Computed values

Compound	Space group	Case	Functional	Remark	Result	experimental value
Sb3Te2Se2	C2/m	-	MACE-MPA-0 (machine-learned potential)	-	formation enthalpy -0.19 eV/atom	-
VRuNiGa	I-4m2	(1 0 0) slab, 7.6 Å film	r2SCAN+rVV10	-	work function φ 4.81 eV	-
4H-zinc monosulfide	P6_3mc	Sn_Zn (site 2 of 2), 1 in 16	DFT (PBEsol)	-	computed maximum gap around the Fermi energy 0.687 eV; computed energy gap between occupied and unoccupied states 0.687 eV	undoped ZnS (4H, P63mc): band gap 3.85 eV
Mg2HgZnTe4	Pm	neutral V_Mg (site 1 of 2), 32-atom cell, from the pure elements	DFT (PBEsol)	-	energy of formation 3.42 eV	-
IrRh2CoAl4	R-3m	(11-20) slab, 10.4 Å film	r2SCAN+rVV10	-	N(E) within ~0.2 eV of EF 0.484 states/eV per atom	-
VMnCoSi	F-43m	(1 1 0) slab, 5.9 Å film	DFT (r2SCAN)	doubtful: it includes the strain energy of another functional's geometry	surface energy per unit area 2.46 J/m^2	-
D019 Fe3Ge	-	-	hybrid DFT (HSE06)	-	computed Eg 0.00 eV	-
Rb4ZnCdPbSn	Cm	-	MACE-MPA-0 (machine-learned potential)	-	formation enthalpy -0.13 eV/atom	-